Computed values

Crystal & Symmetry & System & Functional & Remark & Result \\
\hline
shorted FeCAP made of (111)-oriented Pca21 ZrO2 and (0001)-oriented, molybdenum-terminated MoN electrodes & - & 6 cation planes thick, NiAs-type MoN strained to fit the film, abrupt single-domain model, polarization counted from cubic fluorite & LDA on r²SCAN+rVV10 geometries & the same calculation in HSE06 missed its lab check; the film became distorted at an interface & Schottky barrier for electrons Φ_Bn (P away from the contact) 1.02 eV; n-type SBH (polarization into the interface) 0.84 eV; hole Schottky barrier height with polarization pointing away from the interface 2.77 eV; Φ_p (P pointing toward the interface) 2.95 eV \\
the gas-phase dissociative ionization e⁻ + TeH(NMe2) → TeH⁺ + NMe2 + 2 e⁻ & - & - & ωB97M-V//ωB97X-D3(BJ) & not checked against measurements & thermochemical threshold at 0 K 10.68 eV \\
aqueous conversion of [VOCl(H2O)4]⁺ (distorted octahedral, doublet) to [VOCl(H2O)3]⁺ (square pyramidal, doublet) & - & balanced by liquid water & ωB97M-V/SMD//B3LYP-D4 with no outer waters & not checked against measurements & standard Gibbs energy difference (products − reactants) at 25 °C 13.1 kJ mol⁻¹ \\
few-layer MoS2 (N = 3) in the AbA BaB AbA configuration & - & sites lettered from the bottom, anions in capitals & LDA & not checked against measurements & interlayer spacing between layers 1 and 2 from the bottom (nearest atomic planes) 2.927 Å; interlayer spacing between layers 2 and 3 from the bottom (nearest atomic planes) 2.927 Å \\
wurtzite GaN & P63mc & Ta on Ga's site, charge +2, no free-carrier scattering, 1e20 defects/cm³ & HSE06 (partly with r²SCAN force constants) + T-matrix and Boltzmann transport & the same calculation in r2SCAN missed its lab check on dopants that give free carriers; the defect's scattering is probably a little low; from a small supercell, whose images affect the defect strongly & average phonon-defect relaxation rate 1/τ at 1 THz, force-constant change only 0.044 ns⁻¹; average phonon-defect relaxation rate 1/τ at 1.5 THz, force-constant change only 0.23 ns⁻¹; average phonon-defect relaxation rate 1/τ at 2 THz, force-constant change only 0.71 ns⁻¹; average phonon-defect relaxation rate 1/τ at 3 THz, force-constant change only 3.5 ns⁻¹; average phonon-defect relaxation rate 1/τ at 4 THz, force-constant change only 11 ns⁻¹; average phonon-defect relaxation rate 1/τ at 6 THz, force-constant change only 33 ns⁻¹ \\
reaction Hf(CH3NCH2)(N(CH3)2)3* → Hf(N(CH3)2)3* + CH3NCH2* on Hf/N-terminated HfN(100) & - & - & optB88-vdW//rev-vdW-DF2 & the same calculation in rev-vdW-DF2 missed its lab check; the program warned about an electronic state; no saddle, as the path falls straight to the products & energy of the highest point on the proposed path relative to the adsorbed reactant 1.24 eV \\
Pca2_1 Hf0.5Zr0.5O2:(La,Ti) with 6.25% La and 3.12% Ti on the cation sublattice and 1.56% charge-compensating V_O on the O sublattice & - & stress-free, one quasi-random Zr15Hf14La2TiO63 cell & LDA & not checked against measurements & orientationally averaged ε_∞ 5.37 \\
scission of surface-bound Al(CH3)3Cl into surface-bound Al(CH3)2Cl and CH3 on Mo(111) & - & - & r²SCAN+rVV10//rev-vdW-DF2 & the same calculation in rev-vdW-DF2 missed its lab check & E_TS − E_IS, with the adsorbed reactant as initial state 0.07 eV \\
carbon & Fd-3m & hydrogen on a lattice site (H_C), charge -1, 2 unpaired electrons, H relaxed off the site, no free-carrier scattering, 1e20 defects/cm³ & PBEsol (partly with r²SCAN force constants) + T-matrix and Boltzmann transport & the same calculation in r2SCAN missed its lab check on dopants that give free carriers; leaves out scattering by the defect's spin or reorientation; from a small supercell, whose images affect the defect strongly & lattice thermal conductivity (LTC) at T = 200 K 1630 W/mK; lattice thermal conductivity (LTC) at T = 400 K 617 W/mK; lattice thermal conductivity (LTC) at T = 600 K 477 W/mK \\
bare Ru(0001) & - & surface Ru atom (bonded to H and 9 Ru, and to Si of the adsorbate; 0.1 Å above the adsorbate-free surface's top heavy atom; one of 3 alike) beside intact adsorbed SiH3, coverage 0.99 per nm² & PBEsol ΔSCF on r²SCAN+rVV10 geometries & its lab check passed, but had no case like this; at best metastable, as a reacted form is lower & Ru 3d5/2 core-level binding energy relative to E_F (calibrated against one experimental peak) 279.71 eV; Ru 3d5/2 core-level shift with respect to the substrate line -0.28 eV \\
amorphous Si3N4 with 4.3 NH2 and 4.3 NH per nm² & - & reaction [C4H10O3Si]H* + HfCp(NMe2)3 → [C4H10O3Si]Hf(C5H5)(NMe2)2* + HNMe2 (HfCp(NMe2)3 = (cyclopentadienyl)tris(dimethylamido)hafnium) at a full inhibitor layer of butyltrihydroxysilane (bound by Si(nBu)(OH)3 + NH2* → SiC4H11O3* + NH3; 3.4 per nm²), less one molecule per cell,, 1.16 nm² cell, gas at 10 Pa & transition-state theory on r²SCAN+rVV10 & not checked against measurements; its edge-sharing tetrahedra may be unusually reactive; one patch of a glass that a learned potential made; the reference layer relaxed to a lower form; the slab has a lower form; with estimated vibrations & log10(r_net / s⁻¹) per site at 150 °C, competing reactions neglected 4.1; log10(r_net / s⁻¹) per site at 250 °C, competing reactions neglected 4.1; log10(r_net / s⁻¹) per site at 350 °C, competing reactions neglected 4.0 \\
bimolecular gas-phase exchange Rh(CH2CHCH2)(CO)2 + AlCl3 → RhCl(CO)2 + Al(CH2CHCH2)Cl2 & - & - & ωB97X-D3(BJ) & - & d(Rh–Cl) of the new bond in the first product 2.24 Å; Mayer bond order of the first product's new rhodium–chlorine bond 0.84; Hirshfeld charge of Rh in the first product 0.27 e; Al-C bond length in the second product (bond formed by the reaction) 1.94 Å; Mayer bond order of the new Al-C bond in the second product 1.52; Hirshfeld charge of the aluminum atom in the second product 0.48 e \\